Simulation summary

When BP in F-43m (in tension along [110], other stresses relaxed) is calculated with r2SCAN meta-GGA (remark: past the first instability in r2SCAN), the shortest B–P bond length at peak stress among bonds present in the unstrained crystal is 1.94 Å and the maximum B–P bond length at peak stress (bonds as defined in the unstrained crystal) is 2.28 Å.